Simulation summary

Task: estimate the DFT-r2SCAN result for tetragonal O₂Zr (remark: doubtful: it includes the strain energy of another functional's geometry).
Answer: energy difference ΔE with respect to the fluorite structure -28.40 meV per atom

Task: estimate the DFT-PBE result for t-HfO₂ (remark: doubtful: it includes the strain energy of another functional's geometry).
Answer: energy difference ΔE with respect to the fluorite structure -34.02 meV per atom